{"compound": "alpha-Al2O3", "space_group": "R-3c", "system": "Si on Al's site next to interstitial H, charge 0, C1 symmetry, local vibrational mode: the 2nd highest of 3, a bend or wag of H across its bond to Si", "method": "RPBE at r2SCAN's lattice", "remark": "the structure may be metastable in r2SCAN", "harmonic vibrational wavenumber [cm⁻¹]": 1249}
{"compound": "α-cristobalite SiO₂(101) surface with 4.9 single silanol groups per nm²", "system": "band of the antisymmetric deformation of CH3 bonded to N (mixed with the antisymmetric deformation of CH3 bonded to C; 4 modes per cell) at the reacting site after the step O-H* + Mo(NtBu)2(NMe2)2 → O-Mo(NtBu)2(NMe2)* + HNMe2, slab model with a cell area of 1.6 nm²", "method": "rev-vdW-DF2", "remark": "such values missed their lab check in r2SCAN+rVV10; the product may have lower forms", "intensity-weighted harmonic frequency ΣI_iω_i/ΣI_i [cm⁻¹]": 1433}
{"compound": "Si2N2O", "space_group": "Cmc21", "system": "vacancy of Si next to interstitial H, charge -3, C1 symmetry, local vibrational mode: the only one, mainly a stretch of O-H", "method": "r²SCAN", "remark": "rough, as the stretch pulls hard on its neighbours", "harmonic vibrational wavenumber [cm⁻¹]": 3142, "harmonic vibrational frequency of the deuterated defect (H → D) [cm⁻¹]": 2296, "¹⁸O-labelled mode wavenumber in the harmonic approximation (label replacing one ¹⁶O at 1.00 Å from the H of the defect) [cm⁻¹]": 3130}
{"compound": "gaseous Si(O)H", "system": "name: hydridooxosilicon", "method": "ωB97X-D3(BJ)", "harmonic wave number ν̃ of vibration 1 of 3 in order of increasing energy [cm⁻¹]": 647, "harmonic wave number ν̃ of vibration 2 of 3 in order of increasing energy [cm⁻¹]": 1219, "harmonic wave number ν̃ of vibration 3 of 3 in order of increasing energy [cm⁻¹]": 1975}
{"compound": "zinc-blende GaAs", "space_group": "F-43m", "system": "Si on As's site, charge -1, Td symmetry, local vibrational mode: the only one, 3-fold degenerate", "method": "PBEsol at r2SCAN's lattice", "harmonic mode frequency ω (64-site supercell, Brillouin zone sampled at one point) [cm⁻¹]": 389}
{"compound": "silicon", "system": "hydrogen interstitial defect adjacent to a substitutional palladium dopant (Hᵢ–Pd(Si)), charge +1, Cs symmetry, local vibrational mode: the highest of 2, mainly a stretch of Pd-H", "method": "HSE06 at r2SCAN's lattice", "harmonic mode frequency ω (64-site supercell, Brillouin zone sampled at one point) [cm⁻¹]": 1526}
{"compound": "clean GaN(0001)-2×2 with Ga adatoms", "system": "band of the bend of OH bonded to Ga (one mode per cell) at the reacting site after the step H2O(g) → OH* + H* (at an adatom and the nearest rest atom (bare Ga and bare Ga)), slab model with a cell area of 1.0 nm²", "method": "r2SCAN+rVV10", "remark": "the product may have lower forms", "ω_harm [cm⁻¹]": 837, "harmonic frequency of the deuterated isotopologue (D replacing H) [cm⁻¹]": 599}
{"compound": "beta-silicon nitride", "system": "carbon interstitial defect (Cᵢ), charge +1, C1 symmetry, local vibrational mode: the highest of 2, mainly a stretch of N-C", "method": "PBEsol at r2SCAN's lattice", "harmonic vibrational wavenumber [cm⁻¹]": 1349}